Calculated properties

With HSE06 on r2SCAN+rVV10 geometries, we obtain for monoclinic ZrO2, space group P21/c, with Al on 9.38% and V on 9.38% of cation sites (relaxed lattice parameters and positions (zero stress), one Zr26Al3V3O64 SQS, no configurational averaging) (remark: not checked against measurements; the polar phase is strongly distorted) a highest occupied electronic level measured from that of the polar Pca2_1 structure, with energies lined up at the anions of 0.07 eV and a ΔE_CBM vs polar Pca21 phase (anion alignment) of 0.30 eV.
With LAK on r2SCAN geometries, we obtain for a Zn atom (neighbours O at 1.97, 1.99, 2.06 and 2.19 Å; H at 1.68 Å; nearest metal Zn at 2.75 Å; 1.68 Å from the defect) at interstitial H (charge -1; as H on metal; nearest metals Zn at 1.7 Å, Zn at 1.8 Å, In at 2.2 Å, Zn at 2.5 Å and In at 3.2 Å) in amorphous InGaZnO4 (remark: such values missed their lab check; a learned potential made the glass; usually not the lowest form at this charge) a ⁶⁷Zn quadrupolar coupling constant C_Q of 22.9 MHz and an EFG asymmetry parameter η of 0.26.
With r2SCAN+rVV10 on rescaled r2SCAN geometries, we obtain for the V_Ni–Cl complex in nickel monoaluminide (space group Pm-3m, No. 221) (Cl adjacent to 8 Al and 6 Ni) (remark: not checked against measurements; the small cell strains the interstitial, raising its energy) an interstitial Cl–vacancy binding energy without zero-point correction (positive = attractive) of 3.19 eV and a Cl–vacancy binding energy (relative to interstitial Cl, positive for attraction, with r2SCAN ZPE correction) of 3.23 eV.
With HSE06 + Boltzmann transport with a constant relaxation time, we obtain for RhGa3 (space group P42/mnm, No. 136) (r2SCAN-optimized geometry) (remark: the same calculation in r2SCAN missed its lab check on Hall coefficients for a constant mean free path; a component's sign depends on the scattering that is assumed) an ordinary Hall coefficient R_0 at 295 K in a weak field parallel to a (negative for electron-like carriers) of -0.488 ×10⁻¹⁰ m³/C, a R_H (ordinary, B → 0, B ∥ c, T = 295 K, negative if electron-like) of -35.8 ×10⁻¹⁰ m³/C and an ordinary ⟨R_H⟩ (295 K, B → 0, orientation average) of -12.3 ×10⁻¹⁰ m³/C.